alpha-PbSnF4 (P4/nmm) by r2SCAN+rVV10 => energy relative to the C2221 (form 1) structure -44.98 meV/atom